First-principles data

compound, space group, case, functional, remark, result, measured
BaCaP2, P-6m2, -, DFT-PBEsol, -, bulk modulus 48 GPa, -
tantalum pentoxide, Pmmn, "Cr at the Ta position, 12.5% Cr doping", DFT-r2SCAN, "doubtful: differences from other cells or methods may come from unequal k-meshes, smearings or other settings", largest spin moment on one atom 0.944 μB, -
ordered Ge0.75Si0.25, Pmmn, -, DFT-HSE06, -, calculated widest gap near the Fermi level 0.915 eV; calculated gap between filled and empty levels 0.915 eV, -
chromia (010), Immm, 7.7-Å-thick slab, DFT-HSE06, not the ground state, ionization energy 5.74 eV, -
CoGeTe, Pbca, "neutral Te-on-Co antisite, 24-atom supercell, referenced to the pure elements", WC, doubtful: it includes the strain energy of another functional's geometry, formation energy 2.95 eV, -
Ag2Cu4BiAsSe8, Amm2, -, DFT-r2SCAN, -, density of states within about 0.4 eV of the Fermi level 0.433 states/eV per atom; energy of mixing from AgCu2AsSe4 and AgCu2BiSe4 in the I-42m structure 11.66 meV/atom, -
RuTlTeO6 (11-20), P312, 10.5-Å-thick slab, DFT-r2SCAN, doubtful: the gap is so narrow that the bands may be crossed or inverted, calculated band gap 0.02 eV, -
RuAsS, P21, -, DFT-HSE06, -, lattice constant a 5.879 Å; lattice constant b 5.891 Å; lattice constant c 5.959 Å; density 7.236 g/cm³; mean distance to the nearest neighbour 2.313 Å; β of the conventional cell 112.3 °, "RuAsS (arsenopyrite type, P21/c): density 7.08 g/cm³ (298 K, X-ray density)"
Zr3HfO8, Pmm2, -, DFT-r2SCAN, -, lattice constant a 3.593 Å; lattice constant b 7.184 Å; lattice constant c 5.213 Å, -
Al6PAsSb4, P1, "Se at the P position, 1 out of 4", DFT-r2SCAN, -, lattice constant a 4.262 Å; lattice constant b 8.464 Å; lattice constant c 9.394 Å; mean distance from the doped site to its 4 nearest neighbours 2.605 Å; change in volume per atom 0.585 %, -
Mg2Al2Se3Te2, P-3m1, "two-dimensional crystal, 2L", r2SCAN+D3(BJ), -, calculated smallest direct gap 2.647 eV, -
Pd2Zn3, R-3m, "In at the Zn position (next to 6 Pd and 8 Zn), 1 out of 21", MACE-MPA-0 (machine-learned potential), -, substitution energy 0.27 eV, -
NbPdSi, Pnma, -, DFT-r2SCAN, -, calculated band gap 0.00 eV, -
Nb2IrPdSi2, Pmc21, -, DFT-PBEsol, -, density of states within about 0.4 eV of the Fermi level 0.496 states/eV per atom, -
ordered PtSe1.5Te0.5, P2/m, "two-dimensional crystal, 1 monolayer", DFT-HSE06, doubtful: this k-mesh is coarse for a metal, electron affinity 4.64 eV, -
Ta5VMo4, P4/mmm, "(110) surface, 4.5 Å film", WC, -, calculated band gap 0.00 eV, -